DFT results

At the MACE-MPA-0+D3(BJ) (machine-learned potential) level, ordered Mg0.75Zn0.25O in P3m1, #156 shows a heat of formation of -2.5 eV atom⁻¹.
According to PBE+D3(BJ), ordered Al0.5Ga0.5N in P4/mmm, #123 (uniaxially strained by +0.5% along [110]) has a calculated smallest valence-to-conduction band gap at the same k-point of 2.210 eV.
According to DFT-r2SCAN, AlSc2P3 in P-6m2, #187 (under 5 GPa) has a volume change of -4.463 %.
According to DFT-PBE, NiCoTiSi6 in P3m1, #156 (+2% strain along [11-20], no Poisson relaxation) has a mean nearest-neighbor separation of 2.340 angstrom, a shortest center-to-vertex distance in the Ti coordination polyhedron of 2.618 angstrom and a longest center-to-vertex distance in the Ti coordination polyhedron of 2.855 angstrom.
According to DFT-PBEsol, MgSiAs2 in R-3m, #166 has a lowest ω_opt(Γ) (< 0 if imaginary) of 117.9 1/cm.
At the optB88-vdW level, 2H-WSe2 (+2% biaxial (0001) strain at constant perpendicular cell length) shows an E(ε) − E(0) of 11.22 meV atom⁻¹ and a ⟨σ∥⟩ (tension positive) of 4.049 GPa.
According to PBE+U, V4Cu3BaO12 in R-3, #148 has a cell length a of 10.62 angstrom and a cell length c of 6.488 angstrom.
At the rigid-ion Morse (force field) level, ordered Mg0.5Zn0.5O in P-4m2, #115 (+2% (001) biaxial strain) shows a cell volume per atom of 12 Å3/atom.